r²SCAN gives Na3POS3(1 1 0) surface [Cmc2_1, #36] (NaS termination above NaS and PO, from the bulk band edges) an electron affinity (EA) of 2.2 eV.
r2SCAN+rVV10 gives ScPSe2S2 [P-1, #2] a layer thickness z_max − z_min from atomic coordinates of 4.80 angstrom, a bulk interlayer spacing of 6.77 angstrom and a shortest interlayer contact of 3.58 angstrom.